DFT results

Within DFT (r2SCAN), Ag2BeSiSe4 (I-4) is found to have a highest polar longitudinal frequency of 489 cm-1. Measurements on MgTe (phase not stated) find a zone-centre LO phonon of 292 cm⁻¹ (300 K, Raman spectroscopy). Within r2SCAN and r2SCAN+rVV10, magnesium telluride (R-3m, No. 166) is found to have a highest polar longitudinal frequency of 298 cm-1. Within r2SCAN and r2SCAN+rVV10, GeS2 (P42/nmc) is found to have a highest polar longitudinal frequency of 464 cm-1. Within r2SCAN+U and HSE06, Cu2AlCrO4 (P-3m1, No. 164) is found to have a highest polar longitudinal frequency of 866 cm-1. Within r2SCAN+U and PBEsol+U, 3R-cuprous ferrite is found to have a highest polar longitudinal frequency of 672 cm-1. CuCoCrF6 (P-31c, No. 163) was studied in r2SCAN+U and HSE06, where its highest polar longitudinal frequency equals 584 cm-1. Within DFT (r2SCAN), monoclinic terbium(III) oxide is found to have a highest polar longitudinal frequency of 626 cm-1. Sr3TiVO7 (I4mm, No. 107) was studied in r2SCAN+U and PBEsol+U, where its highest polar longitudinal frequency equals 729 cm-1. Within DFT (r2SCAN), Ca2ZnAsP (Cmc21) is found to have a highest polar longitudinal frequency of 314 cm-1. nickel(II) sulfate (Cmcm, No. 63) was studied in r2SCAN+U and HSE06, where its highest polar longitudinal frequency equals 1281 cm-1. monoclinic InSe (C2/m) was studied in r2SCAN and r2SCAN+rVV10, where its highest polar longitudinal frequency equals 203 cm-1. Within r2SCAN and r2SCAN+rVV10, lead oxalate (P-1, No. 2) is found to have a highest polar longitudinal frequency of 1703 cm-1. Within r2SCAN and r2SCAN+rVV10, Al2SiTe (I-42d, No. 122) is found to have a highest polar longitudinal frequency of 489 cm-1. SrY2Te4 (P2/m, No. 10) was studied in r2SCAN and r2SCAN+rVV10, where its highest polar longitudinal frequency equals 206 cm-1. Within DFT (r2SCAN), cadmium hydroxide (Cm, No. 8) is found to have a highest polar longitudinal frequency of 3777 cm-1. Rb2LiPO4 (Cmc21) was studied in DFT (r2SCAN), where its highest polar longitudinal frequency equals 1091 cm-1. Within DFT (r2SCAN), SrRh2(P2O7)2 (P-1, No. 2) is found to have a highest polar longitudinal frequency of 1232 cm-1. K2CrOF5 (Cmcm, No. 63) was studied in r2SCAN+U and HSE06, where its highest polar longitudinal frequency equals 1019 cm-1. Within DFT (r2SCAN), Ge3As4 (P-43m, No. 215) is found to have a highest polar longitudinal frequency of 285 cm-1. CsHoZnTe3 (Cmcm, No. 63) was studied in r2SCAN and r2SCAN+rVV10, where its highest polar longitudinal frequency equals 198 cm-1. Within r2SCAN and r2SCAN+rVV10, Cu2CrSe4 (P-42m, No. 111) is found to have a highest polar longitudinal frequency of 381 cm-1. Tl2HgSiSe4 (I-42m, No. 121) was studied in r2SCAN and r2SCAN+rVV10, where its highest polar longitudinal frequency equals 415 cm-1. Within DFT (r2SCAN), La2HfO5 (Pnma, No. 62) is found to have a highest polar longitudinal frequency of 755 cm-1. TlSmS2 (R-3m, No. 166) was studied in r2SCAN and r2SCAN+rVV10, where its highest polar longitudinal frequency equals 284 cm-1.